Calculated properties

solid C9H21O3Sb (SMILES CC(C)[O][Sb]([O]C(C)C)[O]C(C)C), molecular solid, SG Pbca, 8 f.u./cell / rev-vdW-DF2 / mean Sb-O bond length 2.013 Å / shortest intermolecular Sb-O contact 2.59 Å / shortest intermolecular Sb-Sb contact 3.79 Å / shortest intermolecular Sb-C contact 3.60 Å